Crystal & Symmetry & Method & Result \\
\hline
CuGaC₄PN₃ & R3m, No. 160 & GAM & mean high-frequency relative permittivity 2.859; isotropically averaged refractive index n(λ → ∞) 1.691; optical anisotropy Δn (n_e − n_o) 0.231 \\
ordered Mg₀.₅Zn₀.₅ & Cmcm, No. 63 & DFT-r2SCAN & volume per atom 17.7 A^3/atom \\